DFT results

Si0.5Ge0.5(100), with OH on each dimer's Si and H on its Ge, on alternate sides of the row, recoil ejection of OH from the surface, kick along the outward normal to the group OH as a whole, which has 1 O-Si bond to the surface and whose O lies 0.57 Å below the highest atom, 1.22 nm² cell at 0 K, one trajectory after a recoil of 5.792 eV / r2SCAN molecular dynamics / force pulling the OH fragment back toward the surface at 6.97 fs 3.85 eV/Å / force pulling the OH fragment back toward the surface at 15.38 fs 2.87 eV/Å / force pulling the OH fragment back toward the surface at 25.88 fs 1.60 eV/Å / force pulling the OH fragment back toward the surface at 40.88 fs 0.83 eV/Å / force pulling the OH fragment back toward the surface at 58.88 fs 0.40 eV/Å
hydroxylated monoclinic HfO2(001), with 7.6 bridging OH per nm², recoil ejection of OH from the surface, kick along the outward normal to the group OH as a whole, which has 2 O-Hf bonds to the surface and whose O lies 0.51 Å below the highest atom, 1.06 nm² cell at 0 K, one trajectory after a recoil of 7.952 eV / r2SCAN molecular dynamics / force pulling the OH fragment back toward the surface at 56.94 fs 0.48 eV/Å
amorphous SiO2 with 1.4 free OH groups per nm², recoil ejection of OH from the surface, single 8.042 eV recoil event, entire OH fragment knocked perpendicularly away from the surface, initially held by 1 O–Si bond with its O atom 0.11 Å lower than the highest atom, lateral cell area 1.45 nm², 0 K / r2SCAN molecular dynamics (remark: a learned potential made the glass) / force pulling the OH fragment back toward the surface at 5.78 fs 3.86 eV/Å / force pulling the OH fragment back toward the surface at 12.34 fs 3.97 eV/Å / force pulling the OH fragment back toward the surface at 20.22 fs 3.36 eV/Å / force pulling the OH fragment back toward the surface at 29.21 fs 2.15 eV/Å / force pulling the OH fragment back toward the surface at 44.21 fs 1.14 eV/Å / force pulling the OH fragment back toward the surface at 65.21 fs 0.56 eV/Å